Calculated properties

TASK gives substitutional iron on the vanadium site in TiAl3-type VPd₃ (1 in 8) a density of states within about 0.4 eV of the Fermi level of 0.899 states/eV per atom, a spin polarisation near the Fermi level of 39.40 % and a largest spin moment on one atom of 3.650 μB.

DFT (r2SCAN) gives the BaLaNiRuO₆(100) surface in I4̄ (8.3 Å film) a surface energy of 1.2 J/m2.